DFT results

Y3Pt2Si3 in Cmcm, (010) facet, 10.3 Å thick
functional: PBEsol
WF: 3.16 eV

Nb2CuSi2 in Immm, (100) surface, 12.8 Å film
functional: BEEF-vdW
WF: 4.52 eV

MnAu2Ga in Fm-3m, (110) facet, 4.5 Å thick
functional: r2SCAN
WF: 4.48 eV

Ti6Ga2O in Fm-3m, (111) facet, 4.6 Å thick
functional: HSE06
remark: doubtful
WF: 4.65 eV

Cu2In2Sb in C2/m, (100) surface, 4.3 Å film
functional: PBEsol
WF: 4.52 eV

Hf2GeN in P63/mmc, (11-20) facet, 6.4 Å thick
functional: r2SCAN
WF: 3.88 eV

RuIrCuAl in P4mm, (110) surface, 8.1 Å film
functional: vdW-DF3-opt1
WF: 5.06 eV

IrZn2Ge in P63/mmc, (0001) facet, 12.3 Å thick
functional: PBEsol
WF: 3.96 eV

MoPt2 in Immm, (100) surface, 5.5 Å film
functional: HSE06
WF: 5.12 eV

Sn3AsTe2 in C2/m, (001) facet, 6.6 Å thick
functional: PBEsol
WF: 4.65 eV

Sc2PtPdGa4, (010) film, roughly 8 angstroms thick, using the ordered phase's crystallographic axes, outermost gallium atoms replaced by aluminum
functional: r2SCAN
WF: 4.39 eV

Ba3Al2Sn2, (100) film, roughly 11 Å in thickness, outermost Al sites occupied by In
functional: rev-vdW-DF2
WF: 3.44 eV

Pt5Ag6, (100) film, thickness ≈ 9 Å, indexed as {211} in the underlying cubic cell, Pd substituted for the outermost Pt
functional: PBEsol
WF: 4.85 eV

MoCuAl4 in P4/mmm, (101) facet, 6.7 Å thick
functional: r2SCAN
remark: doubtful: the cells may differ in a second way, such as a distortion that only some of them made, so their differences needn't come from the stated change
WF: 4.34 eV

Sc6Ag5Sn, (001) film, about 7 Å thick ({110} on the underlying cubic axes)
functional: v2-sregTM
WF: 3.79 eV

VTi3C3N in R3m, (11-20) facet, 7.5 Å thick
functional: vdW-DF-cx
WF: 3.99 eV